## Pd in place of one Si atom 4.6 Å below the Si/Ti-terminated C54-TiSi2(131) surface, axes a < b < c
RPBE on rescaled rev-vdW-DF2 geometries results
remark: the same calculation in rev-vdW-DF2 missed its lab check on pure metals
E_sub (Pd replacing Si, solid Pd and Si as references): 1.10 eV

## Hf in place of one Ni atom in the top plane of the ferromagnetic Ni(100) surface
RPBE on rescaled rev-vdW-DF2 geometries results
remark: the same calculation in rev-vdW-DF2 missed its lab check on pure metals
E_f(Hf_Ni) vs. solid Hf and FM bulk Ni: -1.59 eV
E_seg (vs. equivalent site 5.2 Å deep, negative when this site is preferred): -0.44 eV